First-principles data

| compound | case | method | remark | lowest segregation energy relative to the same kind of site in bulk Al3Sc (negative if bound) [eV] |
|---|---|---|---|---|
| Cl substituting for Sc at the Σ3 (112)[1-10] symmetric tilt grain boundary in L12 Al3Sc | 0.61 solute atoms per nm² | r²SCAN | not checked against measurements | -2.00 |